Relaxed structures from a DFT study of a Si vacancy near the interface of HfO2/SiO2 on Si(110)

They can include metastable forms and reference structures, such as a clean host or a free molecule. Learned potentials proposed many of the starting structures, and made any amorphous part.

A periodic cell (H4Hf34O130Si121, charge +1, net moment 1 μB), relaxed in HSE06:
289
Lattice="10.8885 0 0 0 11.549 0 -0.6497 0.8591 35.8661" pbc="T T T"
Si 2.514 5.902 0.07
Si 2.579 9.924 0.227
Si 8.11 6.046 0.331
Si 1.255 7.943 0.285
Si 6.839 8.055 0.266
Si 6.843 4.027 0.396
Si 8.005 10.119 0.377
Si 2.668 2.2 0.52
Si 1.297 0.302 0.578
Si 6.623 0.482 0.606
Si 8.253 2.171 0.602
Si 1.231 4.039 0.636
Si 4.128 6.022 1.808
Si 5.381 7.978 2.137
Si 3.934 9.848 2.194
Si 5.409 4.105 2.291
Si 9.421 6.006 2.338
Si 10.771 7.946 2.25
Si 9.381 9.93 2.333
Si 5.231 0.257 2.429
Si 3.983 2.234 2.433
Si 10.817 0.258 2.472
Si 9.613 2.275 2.521
Si 0.101 4.251 2.655
Si 8.03 6.015 4.23
Si 6.592 7.877 4.16
Si 7.989 9.798 4.233
Si 2.632 9.877 4.189
Si 6.688 0.215 4.258
Si 1.263 0.283 4.332
Si 2.615 2.246 4.338
Si 8.041 2.164 4.272
Si 6.675 4.098 4.256
Si 0.99 8.234 4.255
Si 1.539 4.36 4.623
Si 3.592 5.735 5.993
Si 5.085 7.72 5.984
Si 5.241 4.021 6.128
Si 3.935 9.767 6.139
Si 10.726 0.203 6.177
Si 3.967 2.061 6.213
Si 9.391 2.156 6.199
Si 9.347 5.97 6.17
Si 10.713 7.879 6.226
Si 9.338 9.835 6.157
Si 5.317 11.686 6.161
Si 10.77 4.088 6.291
Si 6.487 7.801 7.952
Si 7.909 9.73 8.047
Si 2.562 2.102 8.106
Si 7.982 2.121 8.103
Si 6.592 4.04 8.063
Si 2.525 5.902 8.104
Si 7.948 5.96 8.053
Si 1.228 7.881 8.107
Si 2.573 9.803 8.072
Si 1.211 11.719 8.053
Si 6.636 11.725 8.08
Si 1.168 4.005 8.243
Si 9.376 5.969 9.917
Si 5.213 7.852 9.936
Si 10.641 11.686 9.858
Si 3.874 2.104 10.047
Si 9.358 2.09 10.029
Si 5.282 3.996 10.014
Si 3.895 5.899 10.044
Si -0.173 7.887 9.986
Si 3.89 9.8 10.038
Si 9.294 9.763 9.966
Si 5.253 11.723 9.988
Si 10.671 4.035 10.129
Si 1.072 11.7 11.744
Si 6.832 3.992 11.804
Si 8.055 5.972 11.807
Si 6.671 7.849 11.762
Si 2.325 2.136 11.854
Si 1.214 7.839 11.882
Si 7.999 9.79 11.94
Si 6.637 11.733 11.869
Si 8.07 2.021 11.99
Si 2.512 5.911 11.99
Si 2.482 9.819 11.963
Si 0.996 4.043 12.157
Si 5.336 4.074 13.516
Si 5.11 0.409 13.609
Si 3.798 2.318 13.595
Si 5.351 7.988 13.662
Si 4.06 9.896 13.738
Si -0.17 11.691 13.699
Si 4.048 5.985 13.794
Si 9.249 5.971 13.808
Si -0.106 7.755 13.789
Si 9.465 9.661 13.837
Si 9.189 1.877 14.116
Si 10.41 3.968 14.16
O 1.2 11.854 14.649
H 5.825 0.656 14.86
H 8.254 6.185 14.894
O 6.339 8.329 14.922
O 3.259 2.768 15.114
O 5.602 3.929 15.175
O 0.808 7.77 15.18
O 3.488 5.455 15.277
O 8.724 9.309 15.266
O 8.208 1.459 15.388
O 3.823 9.657 15.355
O 0.22 4.208 15.651
Si 4.084 4.012 15.838
Si 7.245 9.212 15.924
O 6.829 10.775 16.093
Si 1.233 11.517 16.22
O 0.414 10.13 16.337
Si 7.597 0.564 16.626
Si 0.894 8.602 16.557
Si 3.416 9.881 16.884
O 2.682 11.326 16.889
O 0.495 1.125 17.003
Si -0.156 4.482 17.192
O 2.384 8.657 17.179
O 9.375 5.36 17.341
O 7.149 8.467 17.331
O 4.032 3.9 17.42
O 6.52 1.4 17.52
O 8.778 11.632 17.619
O -0.089 8.024 17.666
O 10.405 3.142 18.021
O 1.032 5.245 17.977
O 4.496 9.9 18.082
Si 0.47 1.91 18.391
O 7.034 5.878 18.63
Si 8.622 5.742 18.697
O 1.925 2.297 18.996
Si 6.508 1.796 19.101
O 8.965 7.317 19.146
Hf 6.84 7.927 19.176
Si 10.461 7.993 19.224
O 7.293 3.164 19.325
Hf 3.643 3.709 19.344
Hf 9.113 11.125 19.483
O -0.114 0.996 19.627
Si 1.232 5.536 19.582
Si 4.215 9.477 19.646
O 5.003 2.05 19.743
O 4.763 7.903 19.659
O 2.817 5.56 19.806
O 7.71 9.618 19.857
O 7.262 0.61 19.956
O 0.577 6.979 19.963
O 10.365 9.432 19.955
O 8.98 4.977 20.076
O 2.729 9.801 20.128
O 0.559 4.368 20.46
O 5.006 4.778 20.497
Hf 6.983 4.545 20.715
O 5.235 10.125 20.712
O 6.692 6.717 21
Hf 1.608 1.446 21.059
O 2.993 2.938 21.118
Hf 4.485 6.641 21.416
O 9.028 11.282 21.517
Hf 6.91 10.758 21.587
O 3.17 12.024 21.795
Hf 10.088 4.658 21.915
Hf 4.586 2.097 21.971
O 3.088 7.965 22.02
O 0.716 11.192 21.977
O 6.386 3.056 22.051
O 9.541 7.445 22.086
Hf 2.482 9.991 22.141
Hf 9.99 9.429 22.221
O 8.069 5.026 22.509
O 7.787 9.204 22.575
O 5.657 12.001 22.615
O 9.441 2.878 22.69
O 1.007 2.153 22.805
O 3.394 5.576 22.783
Hf 7.731 7.12 22.8
O 0.944 8.777 22.935
O 0.512 5.547 22.978
O 5.603 7.39 23.094
Hf 10.132 0.877 23.226
Hf 1.777 6.972 23.443
O 3.754 2.894 23.705
Hf 7.572 2.902 23.742
O 3.783 10.012 23.757
O 8.229 0.975 23.878
O 9.785 10.489 23.88
O 5.979 4.682 24.443
Hf 4.014 4.839 24.521
Hf 4.877 8.482 24.614
O 6.281 10.115 24.62
Hf 4.969 11.669 24.564
Hf 1.908 2.298 24.716
O 8.331 6.726 24.743
O 6.048 1.868 24.793
O 3.33 7.1 24.827
O 0.194 1.15 24.995
O 3.131 0.779 25.239
O 2.092 4.278 25.256
O 0.688 6.807 25.351
Hf 8.276 10.534 25.4
O 7.947 3.515 25.64
Hf 7.148 5.442 26.003
O 5.862 7.08 25.993
O 9.702 9.209 25.992
Hf 9.798 7.333 26.105
O 8.89 12.02 26.467
O 3.899 5.409 26.649
O 4.503 9.22 26.588
O 5.25 11.8 26.624
Hf 6.444 2.345 26.733
Hf 1.761 5.683 26.787
O 1.602 2.052 26.862
Hf -0.101 12.072 27.033
O 7.362 9.845 27.067
O 4.41 2.561 27.198
O 8.587 6.137 27.314
Hf 3.252 0.801 27.386
O 6.23 4.274 27.4
O 1.729 10.838 27.352
Hf 4.461 7.331 27.457
O 0.15 4.683 27.552
O 2.447 7.544 27.604
Hf 5.715 10.201 27.9
O -0.127 7.426 27.974
Hf 1.121 9.051 28.249
Hf 4.4 4.184 28.419
O 6.824 1.636 28.509
O -0.417 1.761 28.468
O 2.463 4.563 28.462
O -0.492 10.463 28.486
Hf 1.043 3.053 28.665
O 5.35 8.5 28.932
Hf 9.778 5.685 28.958
O 4.907 6.06 29.031
O 4.284 11.431 28.994
O 2.64 1.842 29.238
O 8.271 4.618 29.708
O 8.043 11.293 29.66
Si 9.512 10.651 29.837
Si 7.312 1.157 29.957
O 0.2 4.343 30.108
O 1.757 9.017 30.057
O 4.669 3.297 30.341
O 9.232 9.189 30.366
Hf 4.107 1.139 30.553
O 8.338 2.189 30.63
O 9.726 6.745 30.637
Hf 5.365 7.23 30.627
O 6.028 0.91 30.896
O -0.492 11.503 30.882
Si 8.186 3.745 31.05
O 7.222 7.577 31.058
Si 8.788 7.908 31.208
O 3.99 8.395 31.373
Si 2.4 8.514 31.464
O 0.456 2.322 31.628
Si 0.064 3.9 31.67
Si 5.21 4.061 31.717
O 4.844 5.606 31.709
O 1.757 7.075 31.845
O 6.807 3.92 31.862
Si -0.212 0.92 32.12
O 9.406 4.082 32.089
O 3.291 11.804 32.106
O 1.118 4.668 32.624
O 2.019 9.522 32.663
O 9.017 8.316 32.765
O 4.488 3.154 32.877
O 9.319 1.187 32.959
Si 1.304 6.207 33.11
Si 2.288 11.046 33.111
O 0.858 11.785 33.104
O -0.137 6.614 33.697
Si 9.628 7.682 34.085
O 2.329 6.43 34.369
Si 9.051 1.256 34.533
Si 4.461 3.132 34.493
O 2.769 10.985 34.679
O 8.489 6.903 34.928
H 5.326 8.869 34.916
O 8.24 2.586 34.998
O 2.93 3.124 35.014
O 5.219 4.486 34.99
O -0.58 8.842 35
O 8.295 11.433 34.971
O 5.186 1.796 35.081
O -0.406 1.38 35.233
H -0.506 4.704 35.502

A periodic cell (H4Hf34O130Si121), relaxed in HSE06:
289
Lattice="10.8885 0 0 0 11.549 0 -0.6497 0.8591 35.8661" pbc="T T T"
Si 2.505 5.922 0.097
Si 2.581 9.925 0.25
Si 1.235 7.955 0.313
Si 6.841 8.065 0.277
Si 6.843 4.04 0.411
Si 8.118 6.059 0.357
Si 7.998 10.136 0.378
Si 2.666 2.209 0.539
Si 1.298 0.307 0.592
Si 6.624 0.489 0.606
Si 8.254 2.18 0.616
Si 1.233 4.051 0.66
Si 4.118 6.039 1.833
Si 5.382 7.99 2.144
Si 3.936 9.859 2.216
Si 5.4 4.115 2.304
Si 9.446 6.035 2.348
Si 10.777 7.994 2.285
Si 9.374 9.929 2.316
Si 5.238 0.264 2.431
Si 10.81 0.26 2.478
Si 3.984 2.235 2.45
Si 9.623 2.286 2.531
Si 0.114 4.269 2.683
Si 8.04 6.017 4.234
Si 6.598 7.877 4.166
Si 1.179 8.007 4.219
Si 7.995 9.801 4.232
Si 2.599 9.854 4.191
Si 6.695 0.212 4.263
Si 1.28 0.259 4.326
Si 2.601 2.233 4.348
Si 8.042 2.165 4.276
Si 6.682 4.1 4.262
Si 1.574 4.351 4.645
Si 3.578 5.7 5.972
Si 5.072 7.699 5.977
Si 5.241 4.011 6.132
Si 3.935 9.754 6.118
Si 10.727 0.188 6.164
Si 3.975 2.043 6.21
Si 9.402 2.145 6.199
Si 9.376 5.984 6.167
Si 10.75 7.894 6.157
Si 9.354 9.805 6.154
Si 5.318 11.67 6.162
Si 10.773 4.083 6.288
Si 6.485 7.791 7.939
Si 7.958 5.957 8.037
Si 7.907 9.724 8.029
Si 1.215 11.707 8.039
Si 2.564 2.092 8.1
Si 7.986 2.112 8.099
Si 6.604 4.031 8.057
Si 2.528 5.897 8.094
Si 1.221 7.868 8.071
Si 2.576 9.787 8.057
Si 6.639 11.714 8.08
Si 1.174 3.998 8.239
Si 10.646 11.675 9.848
Si 9.379 5.964 9.908
Si 5.217 7.844 9.928
Si 9.295 9.75 9.948
Si 3.876 2.098 10.042
Si 9.365 2.079 10.023
Si 5.286 3.991 10.007
Si 3.895 5.892 10.033
Si -0.165 7.879 9.964
Si 3.892 9.792 10.023
Si 5.253 11.717 9.981
Si 10.673 4.027 10.122
Si 1.076 11.691 11.735
Si 6.833 3.985 11.8
Si 8.057 5.966 11.8
Si 6.671 7.842 11.759
Si 2.329 2.128 11.851
Si 1.215 7.832 11.869
Si 8.003 9.782 11.925
Si 6.639 11.726 11.861
Si 8.072 2.014 11.982
Si 2.515 5.904 11.983
Si 2.485 9.81 11.951
Si 1 4.036 12.149
Si 5.341 4.065 13.515
Si 5.114 0.397 13.602
Si 3.801 2.308 13.594
Si 5.351 7.979 13.658
Si 4.056 9.887 13.728
Si -0.167 11.68 13.689
Si 4.046 5.975 13.788
Si 9.254 5.965 13.799
Si -0.105 7.752 13.777
Si 9.46 9.654 13.823
Si 9.192 1.869 14.104
Si 10.415 3.96 14.149
O 1.198 11.835 14.654
H 5.821 0.637 14.861
H 8.268 6.178 14.895
O 6.326 8.322 14.935
O 3.266 2.755 15.122
O 5.606 3.925 15.181
O 0.802 7.777 15.18
O 3.487 5.447 15.278
O 8.72 9.309 15.261
O 8.214 1.452 15.389
O 3.814 9.662 15.353
O 0.216 4.201 15.653
Si 4.086 4.005 15.832
Si 7.244 9.207 15.918
O 6.828 10.767 16.111
Si 1.227 11.512 16.224
O 0.401 10.13 16.366
Si 7.597 0.563 16.621
Si 0.889 8.601 16.556
Si 3.41 9.879 16.879
O 2.672 11.322 16.904
O 0.493 1.128 17.003
Si -0.16 4.477 17.188
O 2.38 8.655 17.182
O 9.373 5.358 17.348
O 7.157 8.464 17.333
O 4.032 3.899 17.421
O 6.521 1.4 17.521
O 8.774 11.638 17.628
O -0.086 8.012 17.671
O 10.401 3.142 18.029
O 1.026 5.239 17.983
O 4.492 9.896 18.081
Si 0.468 1.91 18.389
O 7.033 5.875 18.639
Si 8.621 5.741 18.701
O 1.922 2.3 18.999
Si 6.506 1.796 19.1
O 8.962 7.316 19.153
Hf 6.839 7.929 19.17
Si 10.46 7.99 19.226
O 7.291 3.164 19.331
Hf 3.64 3.708 19.337
Hf 9.112 11.125 19.482
O -0.113 0.995 19.628
Si 1.227 5.531 19.585
Si 4.211 9.478 19.643
O 5.001 2.05 19.744
O 4.761 7.904 19.663
O 2.812 5.558 19.81
O 7.706 9.618 19.861
O 7.26 0.611 19.96
O 0.57 6.973 19.973
O 10.362 9.429 19.958
O 8.978 4.977 20.082
O 2.725 9.799 20.129
O 0.556 4.364 20.469
O 5.002 4.779 20.498
Hf 6.978 4.547 20.717
O 5.229 10.129 20.71
O 6.686 6.717 21.006
Hf 1.603 1.451 21.06
O 2.989 2.939 21.119
Hf 4.481 6.642 21.416
O 9.025 11.282 21.52
Hf 6.905 10.759 21.585
O 3.165 12.026 21.793
Hf 10.083 4.662 21.919
Hf 4.582 2.099 21.97
O 3.083 7.966 22.021
O 0.713 11.194 21.98
O 6.38 3.059 22.055
O 9.535 7.445 22.093
Hf 2.477 9.993 22.14
Hf 9.983 9.431 22.224
O 8.063 5.027 22.514
O 7.781 9.206 22.578
O 5.651 12.003 22.617
O 9.437 2.882 22.694
O 1.003 2.154 22.809
O 3.39 5.578 22.787
Hf 7.724 7.121 22.804
O 0.938 8.779 22.936
O 0.509 5.549 22.982
O 5.597 7.394 23.097
Hf 10.128 0.879 23.229
Hf 1.773 6.975 23.445
O 3.749 2.895 23.708
Hf 7.567 2.906 23.746
O 3.776 10.015 23.757
O 8.225 0.979 23.879
O 9.781 10.492 23.882
O 5.972 4.684 24.447
Hf 4.007 4.84 24.525
Hf 4.872 8.487 24.617
O 6.275 10.12 24.622
Hf 4.961 11.673 24.566
Hf 1.902 2.3 24.722
O 8.324 6.723 24.745
O 6.044 1.87 24.796
O 3.325 7.106 24.829
O 0.189 1.153 24.997
O 3.124 0.782 25.242
O 2.085 4.28 25.257
O 0.684 6.808 25.353
Hf 8.269 10.537 25.403
O 7.94 3.519 25.643
Hf 7.141 5.446 26.01
O 5.856 7.085 25.995
O 9.686 9.205 25.989
Hf 9.792 7.331 26.109
O 8.888 12.022 26.466
O 4.496 9.227 26.588
O 5.242 11.806 26.625
Hf 6.435 2.347 26.738
O 3.893 5.412 26.65
Hf 1.755 5.683 26.792
O 1.595 2.058 26.868
Hf -0.105 12.079 27.04
O 7.353 9.856 27.07
O 4.404 2.567 27.204
O 8.58 6.139 27.316
Hf 3.244 0.807 27.395
O 6.225 4.276 27.407
O 1.724 10.844 27.357
Hf 4.451 7.337 27.458
O 0.145 4.688 27.556
O 2.438 7.547 27.605
Hf 5.705 10.208 27.905
O -0.136 7.433 27.976
Hf 1.112 9.056 28.258
Hf 4.396 4.189 28.431
O 6.823 1.629 28.506
O -0.428 1.773 28.467
O 2.459 4.563 28.465
O -0.498 10.473 28.488
Hf 1.035 3.058 28.683
O 5.339 8.507 28.928
Hf 9.77 5.69 28.97
O 4.901 6.067 29.03
O 4.278 11.438 28.997
O 2.633 1.844 29.243
O 8.264 4.62 29.708
O 8.038 11.291 29.667
Si 9.512 10.661 29.847
Si 7.308 1.157 29.959
O 0.196 4.362 30.11
O 1.751 9.016 30.058
O 4.663 3.303 30.347
O 9.25 9.196 30.375
Hf 4.101 1.145 30.567
O 8.332 2.194 30.625
O 9.711 6.753 30.638
Hf 5.36 7.239 30.633
O 6.023 0.912 30.894
O -0.496 11.525 30.88
O 7.217 7.602 31.04
Si 8.181 3.748 31.054
Si 8.783 7.922 31.219
O 3.984 8.404 31.367
Si 2.393 8.519 31.474
O 0.453 2.336 31.609
Si 0.063 3.914 31.677
Si 5.204 4.067 31.73
O 4.847 5.614 31.704
O 6.802 3.922 31.862
O 1.755 7.079 31.851
Si -0.213 0.937 32.126
O 9.402 4.09 32.086
O 3.296 11.803 32.111
O 1.119 4.679 32.624
O 2.013 9.534 32.659
O 8.998 8.323 32.772
O 4.478 3.168 32.884
O 9.322 1.21 32.963
Si 1.293 6.219 33.126
Si 2.289 11.053 33.127
O 0.866 11.802 33.091
O -0.164 6.614 33.67
Si 9.621 7.691 34.096
O 2.309 6.453 34.381
Si 9.06 1.268 34.548
Si 4.457 3.152 34.511
O 2.763 10.99 34.686
O 8.484 6.914 34.935
H 5.331 8.854 34.923
O 8.256 2.603 35.01
O 2.924 3.148 35.022
O 5.226 4.505 34.989
O -0.564 8.851 34.982
O 8.297 11.446 34.966
O 5.181 1.814 35.08
O -0.386 1.381 35.221
H -0.5 4.72 35.52

A periodic cell (H4Hf34O130Si121, charge -1, net moment 1 μB), relaxed in HSE06:
289
Lattice="10.8885 0 0 0 11.549 0 -0.6497 0.8591 35.8661" pbc="T T T"
Si 2.57 5.924 0.148
Si 1.254 7.925 0.33
Si 6.838 8.056 0.284
Si 2.58 9.912 0.274
Si 6.825 4.051 0.43
Si 8.119 6.056 0.358
Si 8.003 10.124 0.38
Si 1.307 0.305 0.6
Si 6.638 0.484 0.611
Si 2.67 2.212 0.554
Si 8.249 2.194 0.623
Si 1.252 4.068 0.658
Si 3.87 6.071 2.112
Si 5.34 7.917 2.118
Si 3.964 9.842 2.217
Si 5.345 4.202 2.287
Si 9.449 6.036 2.348
Si 10.787 7.991 2.292
Si 9.378 9.919 2.317
Si 5.236 0.267 2.426
Si 10.803 0.26 2.475
Si 4.01 2.258 2.45
Si 9.626 2.292 2.533
Si 0.123 4.274 2.677
Si 6.584 7.871 4.131
Si 6.662 4.099 4.227
Si 8.031 6.012 4.227
Si 1.243 7.93 4.193
Si 2.595 9.834 4.171
Si 7.986 9.792 4.223
Si 6.697 0.209 4.253
Si 1.288 0.25 4.313
Si 2.603 2.232 4.333
Si 8.032 2.169 4.266
Si 1.595 4.364 4.633
Si 3.553 5.689 5.939
Si 5.062 7.687 5.949
Si 10.722 0.182 6.146
Si 5.236 4.013 6.111
Si 9.383 5.981 6.149
Si 10.767 7.888 6.117
Si 3.932 9.746 6.099
Si 9.359 9.791 6.136
Si 5.313 11.665 6.148
Si 3.975 2.041 6.197
Si 9.399 2.143 6.185
Si -0.112 4.076 6.268
Si 6.478 7.782 7.914
Si 6.601 4.028 8.037
Si 7.959 5.952 8.018
Si 1.216 7.858 8.049
Si 7.905 9.715 8.009
Si 2.573 9.778 8.04
Si 1.212 11.7 8.023
Si 2.561 2.086 8.086
Si 7.982 2.107 8.085
Si 2.531 5.89 8.078
Si 6.637 11.706 8.065
Si 1.172 3.994 8.224
Si 10.644 11.668 9.835
Si 9.374 5.958 9.893
Si 5.216 7.836 9.912
Si -0.166 7.872 9.946
Si 9.292 9.743 9.931
Si 3.875 2.092 10.028
Si 9.361 2.073 10.008
Si 5.285 3.987 9.991
Si 3.891 5.886 10.021
Si 3.889 9.784 10.007
Si 5.251 11.71 9.966
Si 10.67 4.021 10.108
Si 6.666 7.836 11.748
Si 1.074 11.686 11.723
Si 2.331 2.122 11.843
Si 6.828 3.98 11.789
Si 8.055 5.96 11.787
Si 6.635 11.72 11.847
Si 1.211 7.825 11.856
Si 2.483 9.803 11.936
Si 7.999 9.776 11.909
Si 8.068 2.008 11.97
Si 2.515 5.899 11.973
Si 0.999 4.029 12.136
Si 5.34 4.059 13.508
Si 5.114 0.389 13.591
Si 3.801 2.301 13.589
Si 5.348 7.973 13.649
Si 4.05 9.881 13.713
Si -0.171 11.672 13.677
Si 4.043 5.967 13.78
Si 9.253 5.958 13.787
Si -0.108 7.748 13.763
Si 9.452 9.648 13.806
Si 9.189 1.863 14.089
Si 10.416 3.954 14.134
O 1.19 11.822 14.655
H 5.821 0.619 14.853
H 8.273 6.17 14.889
O 6.313 8.319 14.938
O 3.268 2.745 15.124
O 5.608 3.92 15.18
O 0.793 7.78 15.175
O 3.487 5.442 15.278
O 8.713 9.308 15.253
O 3.803 9.663 15.345
O 8.217 1.447 15.388
O 0.209 4.193 15.651
Si 4.087 4 15.824
Si 7.24 9.203 15.909
O 6.826 10.762 16.122
Si 1.219 11.507 16.223
O 0.39 10.129 16.385
Si 7.596 0.562 16.614
Si 0.882 8.598 16.551
Si 3.404 9.874 16.869
O 2.663 11.316 16.908
O 0.492 1.127 17.005
Si -0.165 4.471 17.181
O 2.374 8.65 17.178
O 9.368 5.354 17.349
O 7.158 8.461 17.33
O 4.033 3.896 17.418
O 6.522 1.4 17.521
O 8.771 11.64 17.631
O -0.086 8.002 17.671
O 10.397 3.141 18.032
O 1.02 5.233 17.983
O 4.486 9.889 18.075
Si 0.466 1.909 18.388
O 7.03 5.871 18.643
Si 8.619 5.738 18.701
O 1.92 2.301 19
Si 6.507 1.795 19.097
O 8.959 7.314 19.154
Hf 6.838 7.929 19.162
Si 10.459 7.985 19.224
O 7.29 3.162 19.334
Hf 3.64 3.705 19.329
Hf 9.112 11.123 19.479
O -0.113 0.995 19.631
Si 1.222 5.523 19.582
Si 4.207 9.476 19.637
O 5.001 2.049 19.744
O 4.76 7.902 19.664
O 2.807 5.552 19.808
O 7.704 9.617 19.86
O 7.26 0.611 19.961
O 0.564 6.965 19.974
O 10.361 9.424 19.958
O 8.976 4.977 20.085
O 2.723 9.796 20.13
O 0.553 4.358 20.471
O 4.999 4.78 20.496
Hf 6.975 4.548 20.716
O 5.226 10.132 20.702
O 6.683 6.716 21.008
Hf 1.601 1.454 21.061
O 2.989 2.939 21.118
Hf 4.481 6.642 21.417
O 9.023 11.28 21.519
Hf 6.902 10.759 21.58
O 3.163 12.025 21.791
Hf 10.081 4.662 21.919
Hf 4.579 2.099 21.971
O 3.082 7.966 22.021
O 0.711 11.194 21.981
O 6.377 3.06 22.057
O 9.533 7.446 22.097
Hf 2.477 9.993 22.139
Hf 9.98 9.431 22.224
O 8.059 5.026 22.515
O 7.778 9.206 22.576
O 5.649 12 22.617
O 9.438 2.884 22.696
O 1.004 2.152 22.813
O 3.389 5.578 22.789
Hf 7.721 7.121 22.805
O 0.937 8.778 22.936
O 0.508 5.549 22.98
O 5.595 7.397 23.099
Hf 10.129 0.879 23.232
Hf 1.772 6.974 23.446
O 3.747 2.894 23.71
Hf 7.565 2.908 23.747
O 3.775 10.016 23.758
O 8.225 0.983 23.879
O 9.78 10.492 23.882
O 5.968 4.684 24.45
Hf 4.004 4.842 24.53
Hf 4.87 8.489 24.623
O 6.273 10.121 24.623
Hf 4.96 11.674 24.571
Hf 1.902 2.298 24.73
O 8.322 6.717 24.744
O 6.043 1.869 24.795
O 3.325 7.108 24.826
O 0.189 1.152 25.001
O 3.124 0.781 25.248
O 2.084 4.279 25.26
O 0.686 6.803 25.352
Hf 8.267 10.534 25.408
O 7.937 3.52 25.644
Hf 7.138 5.446 26.015
O 5.854 7.087 25.997
O 9.675 9.195 25.982
Hf 9.794 7.322 26.11
O 8.894 12.018 26.465
O 4.495 9.23 26.592
O 5.243 11.809 26.629
Hf 6.427 2.349 26.741
O 3.891 5.414 26.653
Hf 1.753 5.679 26.802
O 1.594 2.057 26.877
Hf -0.102 12.081 27.048
O 7.35 9.859 27.071
O 4.401 2.572 27.206
O 8.579 6.135 27.316
Hf 3.245 0.809 27.408
O 6.222 4.278 27.41
O 1.725 10.845 27.365
Hf 4.45 7.338 27.465
O 0.147 4.685 27.562
O 2.437 7.546 27.607
Hf 5.704 10.21 27.917
O -0.135 7.431 27.971
Hf 1.109 9.054 28.268
Hf 4.398 4.189 28.447
O 6.825 1.638 28.505
O -0.432 1.779 28.467
O 2.46 4.557 28.468
O -0.5 10.473 28.491
Hf 1.032 3.058 28.706
O 5.344 8.505 28.928
Hf 9.767 5.69 28.982
O 4.897 6.069 29.033
O 4.28 11.442 29.003
O 2.632 1.841 29.25
O 8.264 4.617 29.711
O 8.033 11.293 29.654
Si 9.508 10.664 29.852
Si 7.309 1.16 29.959
O 0.198 4.376 30.114
O 1.747 9.004 30.062
O 4.663 3.304 30.354
O 9.241 9.2 30.377
Hf 4.101 1.147 30.587
O 8.333 2.195 30.623
O 9.703 6.764 30.631
Hf 5.358 7.236 30.648
O 6.024 0.91 30.892
O -0.507 11.536 30.878
O 7.215 7.607 31.045
Si 8.183 3.747 31.062
Si 8.781 7.929 31.235
O 3.983 8.41 31.36
Si 2.391 8.511 31.485
O 0.449 2.342 31.584
Si 0.07 3.923 31.687
Si 5.203 4.061 31.748
O 4.85 5.61 31.706
O 6.803 3.92 31.862
O 1.767 7.069 31.857
Si -0.216 0.947 32.129
O 9.406 4.095 32.085
O 3.304 11.792 32.115
O 1.134 4.676 32.626
O 2.009 9.537 32.655
O 9.003 8.326 32.78
O 4.477 3.156 32.888
O 9.327 1.227 32.968
Si 2.289 11.05 33.141
O 0.876 11.811 33.072
Si 1.305 6.218 33.151
O -0.171 6.603 33.637
Si 9.633 7.685 34.107
O 2.318 6.459 34.391
Si 4.461 3.145 34.528
Si 9.068 1.274 34.563
O 2.754 10.987 34.693
O 8.492 6.908 34.933
H 5.362 8.85 34.906
O 8.269 2.611 35.018
O 2.927 3.134 35.026
O 5.235 4.499 34.981
O -0.535 8.838 34.976
O 8.305 11.45 34.965
O 5.193 1.805 35.077
O -0.367 1.374 35.213
H -0.483 4.712 35.521
